## MoIr2Co in I4/mmm
GGA-PBEsol results
density of states within about 0.4 eV of the Fermi energy: 0.941 states/eV per atom
degree of spin polarisation around EF: -12.04 %
maximum local spin moment: 1.054 Bohr magnetons

## ordered Sr₀.₇Ca₀.₃ in #12, strontium-site scandium (site 3 of 4), 14.3% Sc
HSE06 results
density of states within about 0.4 eV of the Fermi energy: 1.067 states/eV per atom

## Y7Sc7Te2Se12 in P1, close pair
TM results
density of states within about 0.4 eV of the Fermi energy: 0.570 states/eV per atom

## Ba₂Ti₆O₁₃ in #12
mBEEF results
density of states within about 0.4 eV of the Fermi energy: 0.320 states/eV per atom